{"formula": "Rh2ZnSn4", "sg": "R-3m", "case": "neutral Sn interstitial, 28-atom simulation cell, with respect to the elemental phases", "xc": "MACE-MPA-0 (machine-learned potential)", "formation energy [eV]": 0.86}
{"formula": "AuGaSe2", "sg": "P42/m", "case": "neutral antisite Au on the Se sublattice, 32-atom simulation cell, with respect to the elemental phases", "xc": "HSE06 hybrid DFT", "remark": "doubtful: it includes the strain energy of another functional's geometry", "formation energy [eV]": 2.64}
{"formula": "Y2PtCu4Ga3", "sg": "P-4m2", "case": "neutral antisite Pt on the Ga sublattice (5-fold site), 30-atom simulation cell, with respect to the elemental phases", "xc": "r2SCAN+SOC", "remark": "doubtful: it includes the strain energy of another functional's geometry", "formation energy [eV]": -0.14}
{"formula": "CaPt2ZnSi", "sg": "P4/nmm", "case": "neutral antisite Pt on the Si sublattice, 30-atom simulation cell, with respect to the elemental phases", "xc": "HSE06 hybrid DFT", "remark": "doubtful: it includes the strain energy of another functional's geometry", "formation energy [eV]": 1.17}
{"formula": "Sn2WMoS8", "sg": "P3m1", "case": "neutral Sn vacancy (site 1 of 2), 36-atom cell, from the pure elements", "xc": "optB88-vdW", "remark": "doubtful: it includes the strain energy of another functional's geometry", "formation energy [eV]": 2.01}
{"formula": "ordered AlAs0.2Sb0.8", "sg": "I-4", "case": "neutral H in an interstitial position, 40-atom simulation cell, with respect to the elemental phases", "xc": "PET-OMat-S (machine-learned potential)", "formation energy [eV]": 1.13}
{"formula": "NiPtF6", "sg": "R-3", "case": "neutral Ni vacancy, 32-atom cell, from the pure elements", "xc": "BLYP", "remark": "doubtful: it includes the strain energy of another functional's geometry", "formation energy [eV]": 4.89}
{"formula": "TaRuSi", "sg": "P21/m", "case": "neutral Ta monovacancy (next to 7 Ru and 5 Si), 36-atom simulation cell, with respect to the elemental phases", "xc": "optPBE-vdW", "remark": "doubtful: it includes the strain energy of another functional's geometry", "formation energy [eV]": 2.67}
{"formula": "Sc5Ge3", "sg": "Fmmm", "case": "neutral H in an interstitial position, supercell size: 32 atoms, chemical potential limit: Ge-rich", "xc": "vdW-DF3-opt2", "remark": "doubtful: it includes the strain energy of another functional's geometry", "formation energy [eV]": -1.19}
{"formula": "Rb3AlF6", "sg": "I4/m", "case": "neutral Rb monovacancy (8-fold site), 30-atom simulation cell, with respect to the elemental phases", "xc": "DFT (PBEsol)", "formation energy [eV]": 6.18}
{"formula": "YNiP", "sg": "P63/mmc", "case": "neutral P monovacancy, 36-atom simulation cell, with respect to the elemental phases", "xc": "HSE06 hybrid DFT", "remark": "doubtful: it includes the strain energy of another functional's geometry", "formation energy [eV]": 4.42}
{"formula": "ScHfPtPd", "sg": "F-43m", "case": "neutral antisite Pt on the Hf sublattice, 32-atom simulation cell, with respect to the elemental phases", "xc": "PET-OMAD-S (machine-learned potential)", "formation energy [eV]": -0.77}
{"formula": "MgTa2S4", "sg": "Imm2", "case": "neutral antisite S on the Mg sublattice, 35-atom simulation cell, with respect to the elemental phases", "xc": "r2SCAN+D3(BJ)", "formation energy [eV]": 2.30}
{"formula": "Mg6In2N", "sg": "Fm-3m", "case": "neutral In-on-N antisite, 72-atom cell, from the pure elements", "xc": "TM", "remark": "doubtful: it includes the strain energy of another functional's geometry", "formation energy [eV]": 3.52}
{"formula": "ZrP2O6F2", "sg": "P-3", "case": "neutral P monovacancy, 33-atom simulation cell, with respect to the elemental phases", "xc": "r2SCAN+D3(BJ)", "formation energy [eV]": 16.99}
{"formula": "HfFeRhIn", "sg": "F-43m", "case": "neutral Rh monovacancy, 32-atom simulation cell, with respect to the elemental phases", "xc": "r2SCAN meta-GGA", "remark": "doubtful: the run may have ended in a false, metastable or unconverged electronic or spin state", "formation energy [eV]": 1.97}
{"formula": "FeCr2O4", "sg": "Cmcm", "case": "neutral Fe vacancy, 42-atom cell, from the pure elements", "xc": "r2SCAN meta-GGA", "formation energy [eV]": -0.54}
{"formula": "NbWMoS6", "sg": "P3m1", "case": "neutral S interstitial, 36-atom simulation cell, with respect to the elemental phases", "xc": "SOGGA", "remark": "doubtful: it includes the strain energy of another functional's geometry", "formation energy [eV]": 1.69}
{"formula": "Ga6AlSb7", "sg": "R3", "case": "neutral Al-on-Ga antisite (site 2 of 2), 28-atom cell, from the pure elements", "xc": "DFT-LDA", "remark": "doubtful: it includes the strain energy of another functional's geometry", "formation energy [eV]": -0.05}
{"formula": "Ti2CuAl", "sg": "Pmmm", "case": "neutral Cu monovacancy, 32-atom simulation cell, with respect to the elemental phases", "xc": "SevenNet-l3i5 (machine-learned potential)", "formation energy [eV]": 1.50}
{"formula": "CaMg2Rh", "sg": "Cmcm", "case": "neutral antisite Rh on the Mg sublattice, 32-atom simulation cell, with respect to the elemental phases", "xc": "PET-OMat-S (machine-learned potential)", "formation energy [eV]": 0.44}
{"formula": "Ti2Sn2SSe7", "sg": "P3m1", "case": "neutral Se interstitial, 36-atom simulation cell, with respect to the elemental phases", "xc": "optB86b-vdW", "remark": "doubtful: it includes the strain energy of another functional's geometry", "formation energy [eV]": 1.12}
{"formula": "Y2Sc3GaN6", "sg": "C2/m", "case": "neutral Sc monovacancy (site 2 of 2), 36-atom simulation cell, with respect to the elemental phases", "xc": "MS0", "remark": "doubtful: it includes the strain energy of another functional's geometry", "formation energy [eV]": 9.41}
{"formula": "Sn3Ge4S3Te4", "sg": "Cm", "case": "neutral S monovacancy (site 1 of 3), 42-atom simulation cell, with respect to the elemental phases", "xc": "DFT (PBEsol)", "formation energy [eV]": 2.20}
{"formula": "Ga2SbBi", "sg": "P-4m2", "case": "neutral Bi monovacancy, 32-atom simulation cell, with respect to the elemental phases", "xc": "HSE06 hybrid DFT", "remark": "doubtful: it includes the strain energy of another functional's geometry", "formation energy [eV]": 2.88}
{"formula": "Sc5Co2Te", "sg": "Fmmm", "case": "neutral Sc-on-Co antisite, 32-atom cell, from the pure elements", "xc": "vdW-DF2", "formation energy [eV]": 2.36}
{"formula": "AuOCl", "sg": "R-3", "case": "neutral O vacancy, 36-atom cell, from the pure elements", "xc": "DFT (PBEsol)", "formation energy [eV]": 1.63}
{"formula": "KAgF4", "sg": "I4/mcm", "case": "neutral K monovacancy, 24-atom simulation cell, with respect to the elemental phases", "xc": "HSE06 hybrid DFT", "remark": "doubtful: it includes the strain energy of another functional's geometry", "formation energy [eV]": 8.35}
{"formula": "Mg2Rh4SnGe", "sg": "P4/mmm", "case": "neutral C in an interstitial position, 32-atom simulation cell, with respect to the elemental phases", "xc": "r2SCAN+SOC", "formation energy [eV]": 3.25}
{"formula": "La2Mn3ZnGe4", "sg": "P-4m2", "case": "neutral Ge monovacancy (next to 1 Ge and 4 Mn), 30-atom simulation cell, with respect to the elemental phases", "xc": "r2SCAN meta-GGA", "remark": "doubtful", "formation energy [eV]": 2.40}
{"formula": "Cs4HBr3", "sg": "Cmmm", "case": "neutral Br monovacancy (site 1 of 2), 32-atom simulation cell, with respect to the elemental phases", "xc": "DFT-LDA", "remark": "doubtful: it includes the strain energy of another functional's geometry", "formation energy [eV]": 4.23}
{"formula": "Hf2Pd", "sg": "Fd-3m", "case": "neutral Pd vacancy, 24-atom cell, Pd-rich", "xc": "r2SCAN+SOC", "formation energy [eV]": 3.12}